Computed values

At the Boltzmann equation in PET-MAD, on a structure that the potential relaxed and DFT didn't level, Ba6Sr3Pb3Cu6Sn6Sb2S32 (R3) (temperature: 300) shows a mean lattice thermal conductivity at 300 K by the Boltzmann equation in a learned potential of 0.42 W/(m K), a lattice thermal conductivity in its best direction at 300 K by the Boltzmann equation in a learned potential of 0.42 W/(m K), a lattice thermal conductivity in its worst direction at 300 K by the Boltzmann equation in a learned potential of 0.41 W/(m K), a ratio of the best direction's lattice thermal conductivity to the worst's at 300 K by the Boltzmann equation in a learned potential of 1.04, a mean lattice thermal conductivity with one isotope of each element at 300 K by the Boltzmann equation in a learned potential of 0.42 W/(m K) and a mean width of the phonons, as a share of their frequency, at 300 K by the Boltzmann equation in a learned potential of 5.32 %.
According to Boltzmann equation in PET-MAD, on a structure that the potential relaxed and DFT didn't, Ba3MgTa2O9 (P-3m1) (temperature: 300) has a mean lattice thermal conductivity at 300 K by the Boltzmann equation in a learned potential of 6.34 W/(m K), a lattice thermal conductivity in its best direction at 300 K by the Boltzmann equation in a learned potential of 6.46 W/(m K), a lattice thermal conductivity in its worst direction at 300 K by the Boltzmann equation in a learned potential of 6.10 W/(m K), a ratio of the best direction's lattice thermal conductivity to the worst's at 300 K by the Boltzmann equation in a learned potential of 1.06, a mean lattice thermal conductivity with one isotope of each element at 300 K by the Boltzmann equation in a learned potential of 6.43 W/(m K) and a mean width of the phonons, as a share of their frequency, at 300 K by the Boltzmann equation in a learned potential of 1.57 %.
According to Boltzmann equation in PET-MAD, on a structure that the potential relaxed and DFT didn't, Zn2SiO4 (I-42d) (temperature: 300) has a mean lattice thermal conductivity at 300 K by the Boltzmann equation in a learned potential of 11.26 W/(m K), a lattice thermal conductivity in its best direction at 300 K by the Boltzmann equation in a learned potential of 11.87 W/(m K), a lattice thermal conductivity in its worst direction at 300 K by the Boltzmann equation in a learned potential of 10.96 W/(m K), a ratio of the best direction's lattice thermal conductivity to the worst's at 300 K by the Boltzmann equation in a learned potential of 1.08, a mean lattice thermal conductivity with one isotope of each element at 300 K by the Boltzmann equation in a learned potential of 11.57 W/(m K) and a mean width of the phonons, as a share of their frequency, at 300 K by the Boltzmann equation in a learned potential of 1.24 %.
According to Boltzmann equation in PET-OMat, on a structure that the potential relaxed and DFT didn't, Y4Cu2O7 (C2/m) (temperature: 300) has a mean lattice thermal conductivity at 300 K by the Boltzmann equation in a learned potential of 5.39 W/(m K), a lattice thermal conductivity in its best direction at 300 K by the Boltzmann equation in a learned potential of 5.89 W/(m K), a lattice thermal conductivity in its worst direction at 300 K by the Boltzmann equation in a learned potential of 5.02 W/(m K), a ratio of the best direction's lattice thermal conductivity to the worst's at 300 K by the Boltzmann equation in a learned potential of 1.17, a mean lattice thermal conductivity with one isotope of each element at 300 K by the Boltzmann equation in a learned potential of 5.43 W/(m K) and a mean width of the phonons, as a share of their frequency, at 300 K by the Boltzmann equation in a learned potential of 2.31 %.
At the Boltzmann equation in PET-MAD, on a structure that the potential relaxed and DFT didn't level, ZnSi2S (Pmm2) (temperature: 300) shows a mean lattice thermal conductivity at 300 K by the Boltzmann equation in a learned potential of 15.35 W/(m K), a mean lattice thermal conductivity with one isotope of each element at 300 K by the Boltzmann equation in a learned potential of 16.10 W/(m K), a mean width of the phonons, as a share of their frequency, at 300 K by the Boltzmann equation in a learned potential of 1.06 %, a share of the lattice thermal conductivity that is tunnelling between modes at 300 K by the Boltzmann equation in a learned potential of 2.08 %, a share of the heat-carrying phonons' scattering that is by four-phonon collisions at 300 K by the Boltzmann equation in a learned potential of 10.8 % and a free path beyond which half of the heat is carried at 300 K by the Boltzmann equation in a learned potential of 144.7 nm.
According to Boltzmann equation in PET-MAD, on a structure that the potential relaxed and DFT didn't, ZnWN2 (P63/mmc) (temperature: 300) has a mean lattice thermal conductivity at 300 K by the Boltzmann equation in a learned potential of 62.66 W/(m K), a lattice thermal conductivity in its best direction at 300 K by the Boltzmann equation in a learned potential of 71.38 W/(m K), a lattice thermal conductivity in its worst direction at 300 K by the Boltzmann equation in a learned potential of 45.21 W/(m K), a ratio of the best direction's lattice thermal conductivity to the worst's at 300 K by the Boltzmann equation in a learned potential of 1.58, a mean lattice thermal conductivity with one isotope of each element at 300 K by the Boltzmann equation in a learned potential of 70.11 W/(m K) and a mean width of the phonons, as a share of their frequency, at 300 K by the Boltzmann equation in a learned potential of 0.48 %.
At the Boltzmann equation in PET-MAD, on a structure that the potential relaxed and DFT didn't level, MgCdS2 (P3m1) (temperature: 300) shows a mean lattice thermal conductivity at 300 K by the Boltzmann equation in a learned potential of 8.31 W/(m K), a lattice thermal conductivity in its best direction at 300 K by the Boltzmann equation in a learned potential of 10.89 W/(m K), a lattice thermal conductivity in its worst direction at 300 K by the Boltzmann equation in a learned potential of 3.13 W/(m K), a ratio of the best direction's lattice thermal conductivity to the worst's at 300 K by the Boltzmann equation in a learned potential of 3.48, a mean lattice thermal conductivity with one isotope of each element at 300 K by the Boltzmann equation in a learned potential of 8.69 W/(m K) and a mean width of the phonons, as a share of their frequency, at 300 K by the Boltzmann equation in a learned potential of 1.02 %.
At the Boltzmann equation in PET-MAD, on a structure that the potential relaxed and DFT didn't level, Na3MgHgSbO6 (C2) (temperature: 300) shows a mean lattice thermal conductivity at 300 K by the Boltzmann equation in a learned potential of 1.92 W/(m K), a lattice thermal conductivity in its best direction at 300 K by the Boltzmann equation in a learned potential of 2.37 W/(m K), a lattice thermal conductivity in its worst direction at 300 K by the Boltzmann equation in a learned potential of 1.42 W/(m K), a ratio of the best direction's lattice thermal conductivity to the worst's at 300 K by the Boltzmann equation in a learned potential of 1.67, a mean lattice thermal conductivity with one isotope of each element at 300 K by the Boltzmann equation in a learned potential of 1.93 W/(m K) and a mean width of the phonons, as a share of their frequency, at 300 K by the Boltzmann equation in a learned potential of 3.99 %.
At the Boltzmann equation in PET-MAD, on a structure that the potential relaxed and DFT didn't level, orthorhombic Ba2SiO4 (temperature: 300) shows a mean lattice thermal conductivity at 300 K by the Boltzmann equation in a learned potential of 0.90 W/(m K), a lattice thermal conductivity in its best direction at 300 K by the Boltzmann equation in a learned potential of 1.09 W/(m K), a lattice thermal conductivity in its worst direction at 300 K by the Boltzmann equation in a learned potential of 0.63 W/(m K), a ratio of the best direction's lattice thermal conductivity to the worst's at 300 K by the Boltzmann equation in a learned potential of 1.73, a mean lattice thermal conductivity with one isotope of each element at 300 K by the Boltzmann equation in a learned potential of 0.90 W/(m K) and a mean width of the phonons, as a share of their frequency, at 300 K by the Boltzmann equation in a learned potential of 5.98 %.
At the Boltzmann equation in PET-OMat, on a structure that the potential relaxed and DFT didn't level, NiPd4O5 (Ama2) (temperature: 300) shows a mean lattice thermal conductivity at 300 K by the Boltzmann equation in a learned potential of 42.68 W/(m K), a lattice thermal conductivity in its best direction at 300 K by the Boltzmann equation in a learned potential of 47.64 W/(m K), a lattice thermal conductivity in its worst direction at 300 K by the Boltzmann equation in a learned potential of 35.83 W/(m K), a ratio of the best direction's lattice thermal conductivity to the worst's at 300 K by the Boltzmann equation in a learned potential of 1.33, a mean lattice thermal conductivity with one isotope of each element at 300 K by the Boltzmann equation in a learned potential of 47.26 W/(m K) and a mean width of the phonons, as a share of their frequency, at 300 K by the Boltzmann equation in a learned potential of 0.44 %.
At the Boltzmann equation in PET-MAD, on a structure that the potential relaxed and DFT didn't level, GaAl4N5 (R3m) (temperature: 300, grain: 20) shows a mean lattice thermal conductivity at 300 K by the Boltzmann equation in a learned potential of 136.18 W/(m K), a lattice thermal conductivity in its best direction at 300 K by the Boltzmann equation in a learned potential of 169.98 W/(m K), a lattice thermal conductivity in its worst direction at 300 K by the Boltzmann equation in a learned potential of 68.59 W/(m K), a ratio of the best direction's lattice thermal conductivity to the worst's at 300 K by the Boltzmann equation in a learned potential of 2.48, a mean lattice thermal conductivity with one isotope of each element at 300 K by the Boltzmann equation in a learned potential of 141.08 W/(m K) and a mean width of the phonons, as a share of their frequency, at 300 K by the Boltzmann equation in a learned potential of 0.22 %.
At the Boltzmann equation in PET-MAD, on a structure that the potential relaxed and DFT didn't level, Rb2KInBi2 (Ibam) (temperature: 300) shows a mean lattice thermal conductivity at 300 K by the Boltzmann equation in a learned potential of 0.53 W/(m K), a lattice thermal conductivity in its best direction at 300 K by the Boltzmann equation in a learned potential of 0.75 W/(m K), a lattice thermal conductivity in its worst direction at 300 K by the Boltzmann equation in a learned potential of 0.36 W/(m K), a ratio of the best direction's lattice thermal conductivity to the worst's at 300 K by the Boltzmann equation in a learned potential of 2.07, a mean lattice thermal conductivity with one isotope of each element at 300 K by the Boltzmann equation in a learned potential of 0.53 W/(m K) and a mean width of the phonons, as a share of their frequency, at 300 K by the Boltzmann equation in a learned potential of 3.20 %.
At the Boltzmann equation in PET-MAD, on a structure that the potential relaxed and DFT didn't level, SnO2 (C2/m) (temperature: 300) shows a mean lattice thermal conductivity at 300 K by the Boltzmann equation in a learned potential of 25.33 W/(m K), a lattice thermal conductivity in its best direction at 300 K by the Boltzmann equation in a learned potential of 42.95 W/(m K), a lattice thermal conductivity in its worst direction at 300 K by the Boltzmann equation in a learned potential of 15.20 W/(m K), a ratio of the best direction's lattice thermal conductivity to the worst's at 300 K by the Boltzmann equation in a learned potential of 2.83, a mean lattice thermal conductivity with one isotope of each element at 300 K by the Boltzmann equation in a learned potential of 26.58 W/(m K) and a mean width of the phonons, as a share of their frequency, at 300 K by the Boltzmann equation in a learned potential of 0.73 %. In the lab, SnO2 (P42/mnm) shows a thermal conductivity of 30.3 W/(m K) (ceramic, 311 K, 98% SnO2, bulk density 6.62 g/cm3).
According to Boltzmann equation in PET-MAD, on a structure that the potential relaxed and DFT didn't, Cs2Cd2Te3 (C2/c) (temperature: 300) has a mean lattice thermal conductivity at 300 K by the Boltzmann equation in a learned potential of 0.36 W/(m K), a lattice thermal conductivity in its best direction at 300 K by the Boltzmann equation in a learned potential of 0.44 W/(m K), a lattice thermal conductivity in its worst direction at 300 K by the Boltzmann equation in a learned potential of 0.31 W/(m K), a ratio of the best direction's lattice thermal conductivity to the worst's at 300 K by the Boltzmann equation in a learned potential of 1.41, a mean lattice thermal conductivity with one isotope of each element at 300 K by the Boltzmann equation in a learned potential of 0.37 W/(m K) and a mean width of the phonons, as a share of their frequency, at 300 K by the Boltzmann equation in a learned potential of 4.40 %.
According to Boltzmann equation in PET-MAD, on a structure that the potential relaxed and DFT didn't, Au4InGa3O8 (P63/mmc) (temperature: 300, grain: 50) has a mean lattice thermal conductivity at 300 K by the Boltzmann equation in a learned potential of 12.43 W/(m K), a lattice thermal conductivity in its best direction at 300 K by the Boltzmann equation in a learned potential of 18.79 W/(m K), a lattice thermal conductivity in its worst direction at 300 K by the Boltzmann equation in a learned potential of 9.25 W/(m K), a ratio of the best direction's lattice thermal conductivity to the worst's at 300 K by the Boltzmann equation in a learned potential of 2.03, a mean lattice thermal conductivity with one isotope of each element at 300 K by the Boltzmann equation in a learned potential of 12.77 W/(m K) and a mean width of the phonons, as a share of their frequency, at 300 K by the Boltzmann equation in a learned potential of 1.82 %.
At the Boltzmann equation in PET-MAD, on a structure that the potential relaxed and DFT didn't level, LiLa2SbO6 (P21/c) (temperature: 300) shows a mean lattice thermal conductivity at 300 K by the Boltzmann equation in a learned potential of 2.46 W/(m K), a lattice thermal conductivity in its best direction at 300 K by the Boltzmann equation in a learned potential of 2.74 W/(m K), a lattice thermal conductivity in its worst direction at 300 K by the Boltzmann equation in a learned potential of 2.24 W/(m K), a ratio of the best direction's lattice thermal conductivity to the worst's at 300 K by the Boltzmann equation in a learned potential of 1.22, a mean lattice thermal conductivity with one isotope of each element at 300 K by the Boltzmann equation in a learned potential of 2.46 W/(m K) and a mean width of the phonons, as a share of their frequency, at 300 K by the Boltzmann equation in a learned potential of 3.66 %.